Calculated properties

Pb₂Mg₂Se₃Te(010) (P1), slab thickness = 10.4 Å
functional: HISS+SOC
remark: doubtful: the cell's symmetry or starting geometry may have kept it from a lower structure
theoretical minimum direct band gap: 1.225 eV

ordered MgS₀.₈Se₀.₂(100) (I4/mmm), slab thickness = 7.4 Å
functional: HSE06
theoretical minimum direct band gap: 2.079 eV

B₅PAs₃Sb(11-20) (R3m), slab thickness = 3.4 Å
functional: PBEsol
theoretical minimum direct band gap: 1.369 eV

AuSrAs(11-20) (P-6m2), slab thickness = 4.4 Å
functional: HSE06
theoretical minimum direct band gap: 1.108 eV

SrWO4, (010) film, about 12 Å thick (on the ordered crystal's own axes), with Se for the outermost O
functional: WC
theoretical minimum direct band gap: 1.153 eV

TiLi₂N₂ (P-3m1)
functional: GW (G₀W₀@r2SCAN)
theoretical minimum direct band gap: 2.627 eV

CoAuS₂ (R-3m)
functional: r2SCAN
theoretical minimum direct band gap: 1.448 eV

SnHgAg₂S₃Te(010) (Cm), slab thickness = 4.1 Å
functional: BEEF-vdW
theoretical minimum direct band gap: 1.076 eV

ordered Cs₀.₆Rb₀.₄I, film, in (100) orientation,, roughly 8 Å in thickness, corresponding to a {211} face of the cubic parent
functional: sX-LDA
theoretical minimum direct band gap: 3.177 eV

Sn₂SrTe₃ (Immm)
functional: r2SCAN+SOC
theoretical minimum direct band gap: 0.711 eV

AlInSe₃ (R3m), two-dimensional structure, layer number N = 1
functional: TASK
theoretical minimum direct band gap: 2.300 eV

HgZnS2 (Pna21), (010) surface, 4.0 Å film
functional: HSE06
theoretical minimum direct band gap: 3.107 eV

Pb₂CsCl₅(100) (Immm), slab thickness = 4.3 Å
functional: HSE06
theoretical minimum direct band gap: 4.780 eV

RhNaS₂(11-20) (P-3m1), slab thickness = 7.2 Å
functional: GW (G₀W₀@r2SCAN)
theoretical minimum direct band gap: 1.482 eV

Cd₅SSe₂Te₂ (Cm)
functional: PBEsol
theoretical minimum direct band gap: 0.410 eV

Ac₂SiBr₂ (P-3m1)
functional: HISS
theoretical minimum direct band gap: 1.013 eV